Simulation summary

Compound  Space group  Case  Theory  Remark  Result
Mn2SSe  P3m1  -  DFT-PBEsol  not the ground state  mean Fermi speed 1.725 10⁵ m/s; maximum local spin moment 4.318 Bohr magnetons
ZrN  P63/mmc  -  DFT (LDA)  doubtful  mean Fermi speed 4.832 10⁵ m/s
LaY  #156  sheared by +0.75% between the [1$\bar{1}$00] and [11$\bar{2}$0] axes  DFT-r2SCAN  doubtful  mean Fermi speed 2.296 10⁵ m/s
Na$_{2}$PtZn  #123  -  DFT-PBEsol  doubtful  mean Fermi speed 8.578 10⁵ m/s